DFT results

harmonic transition-state theory on optB88-vdW//rev-vdW-DF2 run on reaction RuO(dmpd)* → Ru(dmpd)* + O* on Ru(10-15), dmpd: 2,4-dimethylpentadienyl (remark: the same calculation in rev-vdW-DF2 missed its lab check on barriers; the barrier may be too low, as DFT didn't follow the whole path) finished: log10 of the forward rate coefficient in s⁻¹ at 200 °C = 8.3, log10 of the forward rate coefficient in s⁻¹ at 300 °C = 9.0, log10 of the forward rate coefficient in s⁻¹ at 400 °C = 9.6, log10(k_rev/s⁻¹) at 300 °C, per site at unit coverages = 4.2
harmonic transition-state theory on rev-vdW-DF2 run on the reaction Mo(CH3C(CH2)(CH3)N)((CH3)3CN)(N(CH3)2)2* → Mo((CH3)3CN)(N(CH3)2)2* + CH3C(CH2)(CH3)N* on Mo(111) (remark: this method missed its lab check on barriers; further bonds break past the saddle) finished: log10 of the forward rate coefficient in s⁻¹ at 200 °C = 10.6, log10 of the forward rate coefficient in s⁻¹ at 300 °C = 11.0, log10 of the forward rate coefficient in s⁻¹ at 400 °C = 11.3, log10(k_rev/s⁻¹) at 300 °C, per site at unit coverages = -4.8
harmonic transition-state theory on r2SCAN+rVV10//rev-vdW-DF2 run on reaction RhCp(CO)2* → Rh(cyclo[CCHCHCHCH])(CO)2* + H* on Rh(111) precovered with 5.7 NH per nm², lateral cell area: 1.57 nm² (remark: the same calculation in rev-vdW-DF2 missed its lab check on clean surfaces' barriers; the slab's lower magnetic state isn't used; may be too fast, as any rise to the separated fragments isn't counted) finished: log10 of the forward rate coefficient in s⁻¹ at 200 °C = 1.3, log10 of the forward rate coefficient in s⁻¹ at 300 °C = 3.3, log10 of the forward rate coefficient in s⁻¹ at 400 °C = 4.7, log₁₀ of the reaction probability per gas-surface collision at 300 °C, without blocking by the layer = 0.0
harmonic transition-state theory on r2SCAN+rVV10//rev-vdW-DF2 run on reaction C2H4* + O* → CH2CH* + OH* on the Ir(111) surface (remark: the same calculation in rev-vdW-DF2 missed its lab check on barriers) finished: common logarithm of the rate constant of the forward reaction in s⁻¹ per site, at 200 °C and unit coverages = 0.1, common logarithm of the rate constant of the forward reaction in s⁻¹ per site, at 300 °C and unit coverages = 2.3, common logarithm of the rate constant of the forward reaction in s⁻¹ per site, at 400 °C and unit coverages = 3.9, log10(k_rev/s⁻¹) at 300 °C, per site at unit coverages = 2.7